Formula, Case, Functional, Remark, Result
Al(CH3CH(CH2)CH3)3Cl/γ-TiAl(110) (Al-terminated), -, RPBE//rev-vdW-DF2, the same calculation in rev-vdW-DF2 missed its lab check, "ΔE_form (ref. Al(s), CH4(g), HCl(g), H2(g)) 8.79 eV"
Ru(CH2CHCCH2)(PhEt) adsorbed on Ru(10-15), PhEt: ethylbenzene, r²SCAN+rVV10//rev-vdW-DF2, "the same calculation in rev-vdW-DF2 missed its lab check; some starts fell apart, so it may be short-lived", formation energy E_f with respect to solid ruthenium and gaseous CH4 and H2 8.67 eV
CHCHCHC adsorbed on Ir(111), -, RPBE//rev-vdW-DF2, the same calculation in rev-vdW-DF2 missed its lab check, ΔE_form (ref. CH4(g) and H2(g)) 5.04 eV
O-site F in amorphous In-Ga mixed oxide ([In]:[Ga] = 1:2), "at an O site originally bonded to Ga at 1.85 Å, In at 2.12 Å, In at 2.19 Å, Ga at 2.21 Å, Fermi level at the conduction band minimum, against ½F2 and ½O2", DD-PBE0, a learned potential made the glass; not checked against measurements; one site in one model, formation energy of the defect in the +1 charge state 0.18 eV
SiI3 adsorbed on Si-terminated HfSi(210) (axes b < c < a), -, RPBE//rev-vdW-DF2, "the same calculation in rev-vdW-DF2 missed its lab check; an adsorbate has partly split; some starts fell apart, so it may be short-lived", "formation energy taking HI(g), SiH4(g) and H2(g) as reference states -3.11 eV"
SiI2CH3 adsorbed on Si-terminated TiSi(210) (axes b < c < a), -, optB88-vdW//rev-vdW-DF2, "the same calculation in rev-vdW-DF2 missed its lab check; some starts fell apart, so it may be short-lived", "formation energy referenced to gas-phase CH4, SiH4, HI and H2 -3.24 eV"
atomic Co adsorbed on Co/Si-terminated CoSi(100) precovered with 6.8 SiCl per nm², 1.17 nm² cell, r²SCAN+rVV10//rev-vdW-DF2, the same calculation in rev-vdW-DF2 missed its lab check on clean surfaces; the layer has a lower arrangement that the search missed; the slab's lower magnetic state isn't used, formation energy with solid elemental Co as reference -0.32 eV
O interstitial in amorphous In-Ga-Zn-O (In:Ga:Zn = 2:1:3), "mean over sites, Fermi level at the conduction band minimum, against ½O2", HISS, "a learned potential made the glass; not checked against measurements, and a related check on crystals missed", formation energy of the defect in the 0 charge state 0.63 eV; formation energy of the defect in the -2 charge state -1.59 eV
CH2CHCHC adsorbed on the Al/Ir termination of IrAl(110), -, optB88-vdW//rev-vdW-DF2, the same calculation in rev-vdW-DF2 missed its lab check, ΔE_form (ref. CH4(g) and H2(g)) 4.33 eV
an O vacancy in amorphous In-Ga-Zn oxide (In:Ga:Zn = 1:1:2), "mean over sites, Fermi level at the conduction band minimum, against ½O2", HSE06 (relaxed in HSE06), a learned potential made the glass; not checked against measurements, formation energy of the defect in the +2 charge state 3.68 eV
water molecule taken up intact or as two OH groups by amorphous InGaZnO4 formed by cooling at 270 kelvin per picosecond, "at a site beside a void where it rests at charge 0 as two hydroxyls, with O bonded to Zn at 2.12 Å, In at 2.20 Å, In at 2.26 Å, and O bonded to Zn at 1.92 Å, In at 2.10 Å, Fermi level at the conduction band minimum, against water vapour", HSE06 (relaxed in HSE06), "a learned potential made the glass; not checked against measurements, and a related check on crystals missed; without dispersion; one site in one model; the glass itself moved as HSE06 relaxed it", formation energy of the defect in the 0 charge state -1.44 eV
CCCC adsorbed on Al-terminated θ-CuAl2(001), -, optB88-vdW//rev-vdW-DF2, the same calculation in rev-vdW-DF2 missed its lab check, ΔE_form (ref. CH4(g) and H2(g)) 7.06 eV